First-principles data

We ran optB88-vdW on a neutral Rh vacancy (VRh) in InNiRhZr [F-43m] (32-atom cell, chemical potentials of the pure elements) (remark: doubtful: it includes the strain energy of another functional's geometry) and found that its defect formation energy is 1.1 eV. When a (100)-oriented surface of magnesium telluride (MgTe) [P42/mnm] (11.6 Å thick film) is calculated with HSE06, the surface energy per unit area is 0.2 J/m². We ran sX-LDA on the (001) surface of NaBH4 [P42/nmc] (11.6 Å film) and found that its calculated band gap E_g is 6.6 eV. When Sn2FeZr3Hf3 [P-62m] is calculated with r2SCAN, the crystallographic density D_x is 9.695 g/cm^3, the avg. NN distance r_NN is 2.816 Å, the unit-cell parameter a is 8.024 Å, the length of lattice vector c is 3.386 Å, the average distance d_avg from Zr to the 2 nearest atoms is 2.577 Å and the average distance d_avg from Hf to the 2 nearest atoms is 3.006 Å. We ran HSE06 on a (100)-oriented surface of Mo4WNb2 [Fmm2] (4.7 Å thick film) (remark: doubtful: it includes the strain energy of another functional's geometry) and found that its surface energy per unit area is 3.4 J/m². We ran r2SCAN on a neutral La vacancy (VLa) (9-fold site) in La8SiSb5 [I-4] (28-atom cell, chemical potentials of the pure elements) and found that its defect formation energy is 1.6 eV. We ran PBEsol on a neutral Sn-on-Ca antisite defect (SnCa) (5-fold site) in SnCa2S4 [Ama2] (28-atom cell, chemical potentials of the pure elements) and found that its defect formation energy is 3.5 eV. When a F substitutional on S (FS) in Cu3AsS4 [P-43m] (1 out of 16) is calculated with MS-PBEl (remark: doubtful: it includes the strain energy of another functional's geometry), the ΔE_sub is -1.9 eV. We ran r2SCAN on RuTaO4 [I41md] and found that its magnetization M is 0.2 μB/atom. We ran r2SCAN on a Be substitutional on Ga (BeGa) (site 2 of 2) in Ga4CaO7 [C2/c] (1 out of 8) and found that its unit-cell parameter a is 12.94 Å, its b is 9.070 Å, its length of lattice vector c is 5.531 Å, its mean dopant-site bond length (CN = 4) is 1.664 Å and its relative change in volume per atom is -3.253 %. We ran PET-MAD-S 1.6 (machine-learned potential) on La2IrPd [P21/m] and found that its lowest Γ-point phonon frequency excluding acoustic modes (imaginary reported as negative) is 43.37 cm^-1. When Sn3AuPd4Ba2 [P-4m2] is calculated with HSE06, the average DOS within approximately ±0.4 eV of the Fermi level is 0.442 states/eV per atom.